Simulation summary

LAK on r2SCAN geometries predicts that a Zn atom (neighbours O at 1.85, 1.90 and 2.00 Å; nearest metal Zn at 3.00 Å; 2.04 Å from the defect) at an O vacancy (charge +2; the missing O was bonded to 1 Ga and 2 Zn; nearest metals Zn at 2.0 Å, Zn at 2.0 Å, Ga at 2.6 Å, Ga at 2.9 Å and In at 3.7 Å) in InGaZnO<sub>4</sub> in the amorphous phase (remark: such values missed their lab check; a learned potential made the glass; includes a lasting rearrangement of the glass) has a ⁶⁷Zn NQCC (C_Q) of 49.0 MHz and an electric field gradient asymmetry parameter of 0.55.